According to ωB97M-V//ωB97X-D3(BJ), the gas-phase DEA reaction GeH₃F + e⁻ → GeH₃⁻ + F (remark: not checked against measurements) has a thermochemical threshold energy at 0 K of 3.69 eV.
At the PBE0-D3(BJ)//ωB97X-D3(BJ) level, the gas-phase dissociative electron attachment e⁻ + NEt2 → NEt + C2H5⁻ (parent molecule: diethylaminyl radical) (remark: not checked against measurements) shows a thermochemical threshold energy at 0 K of 3.47 eV.